First-principles data

formula; case; method; remark; isotropic part of the ¹¹⁵In hyperfine tensor [MHz]; smallest-magnitude eigenvalue of the In-115 hyperfine matrix [MHz]; ¹¹⁵In A-tensor principal value (middle by absolute value) [MHz]; largest-magnitude principal value of the ¹¹⁵In hyperfine tensor [MHz]
amorphous InGaZnO4 of low density (5.53 g/cm³); "In atom (neighbours O at 2.05, 2.11 and 2.18 Å; nearest metal Zn at 3.30 Å; 2.51 Å from the defect) with the most spin in its sphere at an O vacancy holding one H (charge 0; as H on metal; the missing O was bonded to 3 In and 1 Ga; nearest metals Ga at 1.9 Å, In at 2.3 Å, In at 2.5 Å, In at 2.8 Å and In at 2.9 Å)"; r2SCAN; "not checked against measurements; a learned potential made the glass; this method's Ga and In couplings were 30 to 70% too small in two measured radicals; the isotropic part lacks core polarization; this form is never the stable one in HSE06"; 5511; 5400; 5405; 5728
a-InGaO (In:Ga = 1:5); "In atom (neighbours O at 2.06, 2.11, 2.14, 2.14, 2.41 and 2.52 Å; nearest metal Ga at 2.92 Å; 3.45 Å from the defect) at interstitial H (charge 0; as H on metal; nearest metals Ga at 2.2 Å, Ga at 2.9 Å, In at 3.1 Å, Ga at 3.3 Å and Ga at 3.3 Å)"; LAK on r2SCAN geometries; "a learned potential made the glass; the structure isn't a minimum in HSE06; the isotropic part lacks core polarization; this form is never the stable one in HSE06"; -15.3; -14.5; -15.4; -16.0
a-InGaO (In:Ga = 1:1); "In atom (neighbours O at 2.05, 2.06 and 2.08 Å; nearest metal In at 3.19 Å; 1.56 Å from the defect) with the most spin in its sphere at an O vacancy holding one H (charge 0; as H on metal; the missing O was bonded to 3 In and 1 Ga; nearest metals In at 1.6 Å, Ga at 2.2 Å, In at 2.3 Å, In at 3.3 Å and Ga at 3.6 Å)"; LAK on r2SCAN geometries; "not checked against measurements; a learned potential made the glass; the isotropic part lacks core polarization; this form is never the stable one in HSE06"; 3383; 3277; 3278; 3593
amorphous In-Ga-Zn oxide (In:Ga:Zn = 1:3:2); "In atom (neighbours O at 2.04, 2.08, 2.08, 2.24 and 2.25 Å; nearest metal Ga at 3.06 Å; 5.02 Å from the defect) at an O vacancy (charge +1; the missing O was bonded to 3 Ga; nearest metals Ga at 1.7 Å, Ga at 1.8 Å, Ga at 1.9 Å, Zn at 3.5 Å and Zn at 3.5 Å)"; r2SCAN; "not checked against measurements; a learned potential made the glass; this method's Ga and In couplings were 30 to 70% too small in two measured radicals; the isotropic part lacks core polarization; this form is never the stable one in HSE06"; 73.1; 70.5; 71.1; 77.7